Computed values

Calculations on tetragonal gadolinium orthoniobate(101) (t_film = 9.4 Å) with HSE06 yield an ionization energy of 6.31 eV. Calculations on CsTlF2(001) (space group C2/m) (t_film = 10.8 Å) with LDA yield an ionization energy of 5.64 eV. With WC, we obtain for Ag2HgGeS3Te(010) (space group Cm) (t_film = 4.0 Å) an ionization energy of 5.54 eV. Calculations on K2NaIrH6(110) (space group Fm-3m) (t_film = 5.7 Å) with MVS yield an ionization energy of 4.29 eV. Calculations on Rb2BaSn2Se4(100) (space group C2/m) (t_film = 8.1 Å) with WC yield an ionization energy of 4.74 eV. Calculations on an ultrathin sheet of TlCdF2Br (space group P4mm) (1 layer thick) with rev-vdW-DF2 (remark: doubtful) yield an ionization energy of 2.99 eV. With optB88-vdW, we obtain for an ultrathin sheet of HfZrSnSe6 (space group R3) (1 layer thick) an ionization energy of 6.09 eV. Calculations on a thin (110)-oriented layer of Ba2AuSb (thickness ≈ 12 Å, indices referred to the ordered cell, Bi substituted for the outermost Sb) with PBEsol+D3 yield an ionization energy of 3.05 eV. With PBEsol, we obtain for a neutral Si vacancy (site 3 of 3) in a sheet of SiAs (36-atom cell) an ionization energy of 4.95 eV. Calculations on BaMo2F8(010) (space group Immm) (t_film = 12.5 Å) with HSEsol (remark: not the ground state) yield an ionization energy of 6.36 eV. With r²SCAN, we obtain for FeSbSe(010) (space group P2_1/c) (t_film = 12.1 Å) an ionization energy of 4.76 eV. With WC, we obtain for sodium tetrahydroaluminate(101) (space group I4_1/a) (t_film = 9.0 Å) an ionization energy of 5.45 eV.